Simulation summary

| formula | symmetry | theory | result |
|---|---|---|---|
| Ca4As2HBr | R-3m | PET-OMAD-S (machine-learned potential) | modulus of rigidity (Hill average) 16.13 GPa; Young's modulus (Voigt–Reuss–Hill average) 41.05 GPa; elastic constant C11 63.65 GPa; elastic constant C12 26.32 GPa; elastic constant C13 22.99 GPa; elastic constant C33 27.73 GPa |
| CsCl-type PdLi | Pm-3m | PET-OMAD-S (machine-learned potential) | modulus of rigidity (Hill average) 34.45 GPa; Young's modulus (Voigt–Reuss–Hill average) 90.69 GPa; elastic constant C11 109.8 GPa; elastic constant C12 68.40 GPa; elastic constant C44 48.46 GPa; maximum phonon frequency at Γ (simulation cell) 425.7 cm^-1 |
| LiCuSi4P6 | Cm | PET-MAD-S 1.6 (machine-learned potential) | modulus of rigidity (Hill average) 43.80 GPa; Young's modulus (Voigt–Reuss–Hill average) 110.6 GPa; maximum phonon frequency at Γ (simulation cell) 514.1 cm^-1; alloy formation enthalpy from the Imm2 parent compounds CuSi2P3 and LiSi2P3 6.400 meV per atom; Poisson's ratio νH in the Hill approximation 0.263; longitudinal sound velocity vl (polycrystalline) 6.989 km s⁻¹ |
| TlY2CsSe4 | P-6m2 | PET-MAD-S 1.6 (machine-learned potential) | modulus of rigidity (Hill average) 23.06 GPa; Young's modulus (Voigt–Reuss–Hill average) 57.46 GPa; elastic constant C11 70.47 GPa; elastic constant C12 21.75 GPa; elastic constant C13 21.40 GPa; elastic constant C33 69.02 GPa |
| CdCo2Ge2 | P-3m1 | SevenNet-l3i5 (machine-learned potential) | modulus of rigidity (Hill average) 36.70 GPa; Young's modulus (Voigt–Reuss–Hill average) 100.1 GPa; elastic constant C11 157.3 GPa; elastic constant C12 96.11 GPa; elastic constant C13 71.35 GPa; elastic constant C33 344.2 GPa |
| Fe2WZr | P4/mmm | EAM (force field) | modulus of rigidity (Hill average) 85.73 GPa; Young's modulus (Voigt–Reuss–Hill average) 223.2 GPa; elastic constant C11 292.3 GPa; elastic constant C12 155.8 GPa; elastic constant C13 142.3 GPa; elastic constant C33 239.0 GPa |
| CaLa2ZrO6 | R3 | r²SCAN | modulus of rigidity (Hill average) 57.32 GPa; Young's modulus (Voigt–Reuss–Hill average) 147.1 GPa; elastic constant C11 239.3 GPa; elastic constant C12 117.1 GPa; elastic constant C13 64.39 GPa |
| In3P2As | Cm | PET-MAD-S 1.6+D3(BJ) (machine-learned potential) | modulus of rigidity (Hill average) 27.39 GPa; Young's modulus (Voigt–Reuss–Hill average) 71.86 GPa; Poisson's ratio νH in the Hill approximation 0.312; HV (empirical estimate) 4.135 GPa; longitudinal sound velocity vl (polycrystalline) 4.442 km s⁻¹; S-wave velocity of the polycrystalline material 2.322 km s⁻¹ |
| Ga4In2TeS3Se2 | Cm | rVV10 | modulus of rigidity (Hill average) 12.16 GPa; Young's modulus (Voigt–Reuss–Hill average) 31.60 GPa; maximum phonon frequency at Γ (simulation cell) 310.2 cm^-1; alloy formation enthalpy from the Cm parent compounds InGa2Te2Se and InGa2S2Se 4.510 meV per atom; Poisson's ratio νH in the Hill approximation 0.300; hole eff. mass (directional harmonic avg.) 0.540 m_0 |
| Ga3P2As | Imm2 | r²SCAN | modulus of rigidity (Hill average) 53.84 GPa; Young's modulus (Voigt–Reuss–Hill average) 133.0 GPa; Poisson's ratio νH in the Hill approximation 0.235; HV (empirical estimate) 8.130 GPa; longitudinal sound velocity vl (polycrystalline) 5.839 km s⁻¹ |
| CSi5 | P3m1 | PET-OMAD-S (machine-learned potential) | modulus of rigidity (Hill average) 58.11 GPa; Young's modulus (Voigt–Reuss–Hill average) 146.9 GPa; elastic constant C11 169.7 GPa; elastic constant C12 52.77 GPa; elastic constant C13 64.75 GPa; elastic constant C33 249.0 GPa |
| CaZnAsI | R-3m | PET-OMat-S+D3(BJ) (machine-learned potential) | modulus of rigidity (Hill average) 19.94 GPa; Young's modulus (Voigt–Reuss–Hill average) 49.90 GPa; elastic constant C11 81.15 GPa; elastic constant C12 23.09 GPa; elastic constant C13 13.07 GPa; elastic constant C33 50.61 GPa |
| CaSrRbO6I | R3 | PBEsol | modulus of rigidity (Hill average) 30.56 GPa; Young's modulus (Voigt–Reuss–Hill average) 78.14 GPa; maximum phonon frequency at Γ (simulation cell) 702.6 cm^-1; alloy formation enthalpy from the R-3 parent compounds RbSr2O6I and RbCa2O6I 9.345 meV per atom; Poisson's ratio νH in the Hill approximation 0.278; longitudinal sound velocity vl (polycrystalline) 4.695 km s⁻¹ |
| BiAl2Se | R-3m | PET-MAD-S 1.6 (machine-learned potential) | modulus of rigidity (Hill average) 27.08 GPa; Young's modulus (Voigt–Reuss–Hill average) 71.29 GPa; elastic constant C11 94.62 GPa; elastic constant C12 50.24 GPa; elastic constant C13 47.70 GPa; elastic constant C33 101.6 GPa |
| SnPt3Sr2 | R-3m | PET-OMat-S (machine-learned potential) | modulus of rigidity (Hill average) 39.14 GPa; Young's modulus (Voigt–Reuss–Hill average) 103.2 GPa; elastic constant C11 157.1 GPa; elastic constant C12 55.92 GPa; elastic constant C13 64.83 GPa; elastic constant C33 168.1 GPa |
| Sn2Si3Ge5 | R3m | PBEsol | modulus of rigidity (Hill average) 39.68 GPa; Young's modulus (Voigt–Reuss–Hill average) 98.90 GPa; elastic constant C11 118.8 GPa; elastic constant C12 40.50 GPa; elastic constant C13 32.04 GPa; elastic constant C33 138.2 GPa |
| LiNbO3-type TiMgO3 | R3c | rigid-ion Morse (force field) | modulus of rigidity (Hill average) 103.7 GPa; Young's modulus (Voigt–Reuss–Hill average) 264.3 GPa; elastic constant C11 344.7 GPa; elastic constant C12 127.0 GPa; elastic constant C13 119.3 GPa; elastic constant C33 333.1 GPa |
| NbBiBa2O6 | C2/m | MACE-MPA-0 (machine-learned potential) | modulus of rigidity (Hill average) 29.47 GPa; Young's modulus (Voigt–Reuss–Hill average) 82.01 GPa; Poisson's ratio νH in the Hill approximation 0.391; longitudinal sound velocity vl (polycrystalline) 4.926 km s⁻¹; S-wave velocity of the polycrystalline material 2.082 km s⁻¹; θD from elastic constants 275.7 K |
| AlCuTi | P63/mmc | MACE-MPA-0 (machine-learned potential) | modulus of rigidity (Hill average) 66.35 GPa; Young's modulus (Voigt–Reuss–Hill average) 167.0 GPa; elastic constant C11 253.1 GPa; elastic constant C12 81.93 GPa; elastic constant C13 71.35 GPa; elastic constant C33 133.8 GPa |
| Ga3In2Sb3As2 | R3m | MACE-MPA-0 (machine-learned potential) | modulus of rigidity (Hill average) 22.09 GPa; Young's modulus (Voigt–Reuss–Hill average) 57.34 GPa; elastic constant C11 81.73 GPa; elastic constant C12 32.36 GPa; elastic constant C13 26.21 GPa; elastic constant C33 92.29 GPa |
| ZnPtZr | Cmcm | SevenNet-l3i5 (machine-learned potential) | modulus of rigidity (Hill average) 31.94 GPa; Young's modulus (Voigt–Reuss–Hill average) 88.58 GPa; Poisson's ratio νH in the Hill approximation 0.386; longitudinal sound velocity vl (polycrystalline) 3.972 km s⁻¹; S-wave velocity of the polycrystalline material 1.709 km s⁻¹; θD from elastic constants 220.2 K |
| Cd4Hg2SeTe5 | P3m1 | PBEsol | modulus of rigidity (Hill average) 13.71 GPa; Young's modulus (Voigt–Reuss–Hill average) 37.13 GPa; elastic constant C11 64.97 GPa; elastic constant C12 33.75 GPa; elastic constant C13 29.10 GPa; elastic constant C33 68.36 GPa |
| K3AgBr2 | I4/mmm | MACE-MPA-0 (machine-learned potential) | modulus of rigidity (Hill average) 5.49 GPa; Young's modulus (Voigt–Reuss–Hill average) 14.13 GPa; elastic constant C11 20.17 GPa; elastic constant C12 11.71 GPa; elastic constant C13 4.40 GPa; elastic constant C33 19.08 GPa |
| Zn2Hg4S3Se3 | P3m1 | MACE-MPA-0 (machine-learned potential) | modulus of rigidity (Hill average) 14.62 GPa; Young's modulus (Voigt–Reuss–Hill average) 39.64 GPa; elastic constant C11 62.65 GPa; elastic constant C12 37.75 GPa; elastic constant C13 31.38 GPa; elastic constant C33 89.57 GPa |
| AuTa | P4/nmm | PET-OMAD-S (machine-learned potential) | modulus of rigidity (Hill average) 32.55 GPa; Young's modulus (Voigt–Reuss–Hill average) 92.36 GPa; Poisson's ratio νH in the Hill approximation 0.419; longitudinal sound velocity vl (polycrystalline) 3.568 km s⁻¹; S-wave velocity of the polycrystalline material 1.335 km s⁻¹; θD from elastic constants 174.8 K |
| KGaSiS4 | I-4 | MACE-MPA-0 (machine-learned potential) | modulus of rigidity (Hill average) 14.85 GPa; Young's modulus (Voigt–Reuss–Hill average) 37.26 GPa; elastic constant C11 54.19 GPa; elastic constant C12 12.31 GPa; elastic constant C13 16.34 GPa; elastic constant C33 33.39 GPa |
| Au2GeO3 | Cc | MACE-MPA-0+D3(BJ) (machine-learned potential) | modulus of rigidity (Hill average) 14.20 GPa; Young's modulus (Voigt–Reuss–Hill average) 39.39 GPa; Poisson's ratio νH in the Hill approximation 0.387; longitudinal sound velocity vl (polycrystalline) 2.881 km s⁻¹; S-wave velocity of the polycrystalline material 1.239 km s⁻¹; θD from elastic constants 167.6 K |
| AuTi4SiN2 | P-6m2 | PET-OMat-S (machine-learned potential) | modulus of rigidity (Hill average) 86.28 GPa; Young's modulus (Voigt–Reuss–Hill average) 221.4 GPa; elastic constant C11 265.1 GPa; elastic constant C12 106.4 GPa; elastic constant C13 118.7 GPa; elastic constant C33 323.9 GPa |
| PtAgCaGe2 | I-4m2 | PET-OMAD-S (machine-learned potential) | modulus of rigidity (Hill average) 29.92 GPa; Young's modulus (Voigt–Reuss–Hill average) 81.10 GPa; elastic constant C11 137.8 GPa; elastic constant C12 50.41 GPa; elastic constant C13 79.73 GPa; elastic constant C33 158.9 GPa |
| Mo2NbIr | P42/mmc | SevenNet-l3i5 (machine-learned potential) | modulus of rigidity (Hill average) 77.59 GPa; Young's modulus (Voigt–Reuss–Hill average) 212.0 GPa; elastic constant C11 416.4 GPa; elastic constant C12 240.2 GPa; elastic constant C13 173.1 GPa; elastic constant C33 383.8 GPa |
| Na2Al2SeS3 | P1 | PET-OMat-S (machine-learned potential) | modulus of rigidity (Hill average) 10.82 GPa; Young's modulus (Voigt–Reuss–Hill average) 26.30 GPa; maximum phonon frequency at Γ (simulation cell) 485.1 cm^-1; alloy formation enthalpy from the C2/c parent compounds NaAlSe2 and NaAlS2 2.452 meV per atom; Poisson's ratio νH in the Hill approximation 0.215; longitudinal sound velocity vl (polycrystalline) 3.551 km s⁻¹ |
| WNb3 | Fm-3m | PET-MAD-S 1.6 (machine-learned potential) | modulus of rigidity (Hill average) 28.82 GPa; Young's modulus (Voigt–Reuss–Hill average) 80.89 GPa; elastic constant C11 176.1 GPa; elastic constant C12 121.3 GPa; elastic constant C44 29.83 GPa; Poisson's ratio νH in the Hill approximation 0.403 |